Computed values

Task: estimate the RPBE result for AlN in P63mc (wurtzite structure, in biaxial tension in (0001), equal strains in the plane, free along its normal) (remark: not checked against measurements).
Answer: ideal biaxial strength (first maximum of the true stress) 23.3 GPa and biaxial engineering strain ε_peak corresponding to the peak stress 8 %

Task: estimate the transition-state theory on optB88-vdW//r2SCAN+rVV10 result for the reaction Ru(cymene)(chd) → Ru(cymene)* + chd* (Ru(cymene)(chd) = (1,3-cyclohexadiene)(p-cymene)ruthenium) at a full inhibitor layer of butanethiol (bound by BuSH → C4H9S* + ½ H2; 5.7 per nm²), less one molecule per cell, on bare Ru(0001) (1.57 nm² cell, gas at 10 Pa) (remark: not checked against measurements; from a constrained structure, not a true saddle; with estimated vibrations).
Answer: log10 of the forward rate constant from the adsorbed state (s⁻¹) at 250 °C -46.2

Q: What does transition-state theory on ωB97M-V//r2SCAN+rVV10 give for the ligand transfer F* + SiCl2(CH3)2 → Cl* + SiFCl(CH3)2, which hands Cl to a top Al atom (originally bonded to 2 O and 2 F) on fluorinated α-Al2O3(0001), with 10.2 F per nm² (1.37 nm² cell) (remark: r2SCAN+rVV10 missed its lab check on barriers; the starting site has a lower form)?
A: The log10 of the rate per vacant site in s⁻¹ for barrier crossing from the gas phase, 1 Torr and 150 °C is 1.7, the log10 of the rate per vacant site in s⁻¹ for barrier crossing from the gas phase, 1 Torr and 250 °C is 1.5, the log10 of the rate per vacant site in s⁻¹ for barrier crossing from the gas phase, 1 Torr and 350 °C is 1.4, the log10 k (k in s⁻¹) at 150 °C, starting from the adsorbed state is 6.2, the log10 k (k in s⁻¹) at 250 °C, starting from the adsorbed state is 7.4 and the log10 k (k in s⁻¹) at 350 °C, starting from the adsorbed state is 8.2.

Q: What does CCSD(T)//ωB97X-D3(BJ) give for electron-impact ion-pair formation from gas-phase TeO2 giving TeO⁺ and O⁻ (remark: not checked against measurements)?
A: The thermodynamic energy threshold E_thr at 0 K is 11.67 eV.

Task: estimate the DFT (PBEsol) result for a vanadium dopant on a nickel site in AlNi in Pm-3m.
Answer: μ_V of the defect atom (local, > 0 if aligned with the cell moment) 1.50 μ_B

Q: What does TASK give for a Si dangling bond (backed by three Si, a centre of the Pb family) near the interface of SiO2 on Si0.75Ge0.25(110) strained to Si (0.8 Å into the Si0.75Ge0.25 from interface 2) (remark: one site in one model; shallow levels aren't counted)?
A: The charge state with minimum formation energy at the Si0.75Ge0.25 VBM is 0.00 e and the thermodynamically stable charge state at EF = E_CBM in Si0.75Ge0.25 is -1 e.

Q: What does RPBE on rescaled rev-vdW-DF2 geometries give for the O_Co defect 3.0 Å beneath the Co/Si-terminated (100) surface of CoSi (O relaxes off the site) (remark: the same calculation in rev-vdW-DF2 missed its lab check on pure metals; the clean slab may be magnetic; run without spin, though it may be magnetic)?
A: The substitutional incorporation energy of O from H2O gas, with H2 released and the displaced Co placed in ferromagnetic solid Co is 3.04 eV.

Task: estimate the HSE06 + transition-state theory with r2SCAN prefactors result for interstitial H in amorphous InGaZnO4 of low density (5.24 g/cm³) (168-atom sample no. 4) (remark: a learned potential made the glass; the activation energy is too high, to judge by measurements).
Answer: activation energy Ea for diffusion of the defect with charge +1 between 100 and 400 °C 1.21 eV and common logarithm of the pre-exponential diffusion constant D₀ in cm² s⁻¹, charge state +1, 100 to 400 °C -2.5

Q: What does HSE06+D3(BJ) + transition-state theory with a kT/h prefactor give for an O vacancy near the interface of a-HfO2 on ML MoS2 (6.1 Å into the amorphous HfO2 from interface 1, total charge +1, reaction: H in the O vacancy → the vacancy + H on a nearby anion) (remark: one path at one site in one model; not checked against measurements)?
A: The log10 kf (kf in s⁻¹, ZPE-corrected) at 125 °C is -22.2, the log10 kf (kf in s⁻¹, ZPE-corrected) at 400 °C is -7.6, the log10 of the ZPE-corrected reverse rate constant in s⁻¹ at 125 °C is 10.9 and the log10 of the ZPE-corrected reverse rate constant in s⁻¹ at 400 °C is 12.0.

Q: What does a collision-limit estimate on ωB97M-V//PBE0-D3(BJ) give for the gas-phase reaction ReI(CO)5 → Re(CO)5 + I (remark: not checked against measurements)?
A: The log₁₀ of the upper-bound high-pressure-limit rate coefficient in s⁻¹ at 200 °C is -11.4, the log₁₀ of the upper-bound high-pressure-limit rate coefficient in s⁻¹ at 300 °C is -6.4 and the log₁₀ of the upper-bound high-pressure-limit rate coefficient in s⁻¹ at 400 °C is -2.9.

Task: estimate the RPBE//rev-vdW-DF2 result for the reaction Pt(CH3)2(cod)* → Pt(CH2)(CH3)(cod)* + H* on Si-terminated PtSi(011) (axes b < a < c) (cod: 1,5-cyclooctadiene) (remark: it probably has a faster way to split).
Answer: forward barrier Ea,fwd, referenced to the adsorbed reactant 1.26 eV and apparent activation barrier, referenced to the gas-phase reactant 1.03 eV

Q: What does r2SCAN ΔSCF on r2SCAN+rVV10 geometries give for a surface O atom (bonded to H and Si, and to Hf of the adsorbate; level with the adsorbate-free surface's top heavy atom) beside the adsorbed product of the step O-Hf(NEtMe)3* + tBuOH → O-Hf(NEtMe)2(OtBu)* + HNEtMe (earlier: Hf(NEtMe)4 binds at O-H and loses NEtMe as HNEtMe) on α-cristobalite SiO2(101) with 4.9 single silanols per nm² (coverage 0.61 per nm²) (remark: its lab check passed, but had no case like this; the product may have lower forms)?
A: The O 1s core ionization energy (relative to the vacuum level of the surface with no adsorbate, calibrated using one experimental peak) is 538.78 eV, the O 1s CLS relative to the substrate component is 0.81 eV, the initial-state contribution to the O 1s core-level shift relative to the substrate peak is 0.72 eV and the core-hole screening contribution to the O 1s BE shift relative to the substrate signal is 0.09 eV.

Task: estimate the rev-vdW-DF2 result for the band of the bend of OH bonded to two Zr (the 3rd highest in wavenumber of 4 such; one mode per cell) at the reacting site after the step O-H* + MoO2Cl2 → O-MoO2Cl* + HCl on hydroxylated monoclinic ZrO2(-111), with 4.5 bridging OH per nm² (1.3 nm² cell) (remark: not checked against measurements; the product may have lower forms).
Answer: IR band intensity per simulation cell (electric field along the surface normal) 5.3 km/mol

Q: What does ωB97X-D3(BJ) give for the transition state for the gas-phase protolysis reaction MoO2Cl2 + H2O2 → MoO2(OOH)Cl + HCl (singlet path)?
A: The length of the breaking Mo–Cl bond is 2.69 Å, the Mo-Cl Mayer bond order (breaking bond) is 0.50, the length of the breaking H–O bond is 1.29 Å, the H-O Mayer bond order (breaking bond) is 0.36, the distance between the Mo and O atoms of the bond being made is 2.09 Å and the Mo–O Mayer bond order (forming bond) is 0.73.

Task: estimate the DFT (r2SCAN) result for an O atom (neighbours Ga at 1.84 Å (which has 3 O), Ga at 1.89 Å (4 O), Ga at 2.04 Å (6 O); 2.95 Å from the defect) at an O vacancy holding one H (charge +1; as H on metal; the missing O was bonded to 1 In and 2 Ga; nearest metals Ga at 1.7 Å, In at 2.0 Å, Ga at 2.8 Å, Ga at 2.9 Å and Ga at 3.3 Å) in amorphous In-Ga-Zn-O (In:Ga:Zn = 2:3:1) (remark: not checked against measurements; a learned potential made the glass; without the cell's charged background, about 0.2 eV higher per unit of positive charge; with the core hole its sign may differ).
Answer: O 1s XPS binding energy shift (initial-state approximation) referenced to the mean of all O sites in the defect-free film -0.07 eV and O 1s binding energy shift in the initial-state approximation, relative to the same atom without the defect -0.36 eV

Q: What does DFT (r2SCAN) give for the asymmetric 48.9° grain boundary (1 -4 0)/(-10 -2 7) (Σ51) in bcc Ta (remark: a lower structure may exist; may depend on the cell's size)?
A: The distance from the center of the largest interstitial hole to the nearest nucleus is 2.16 Å.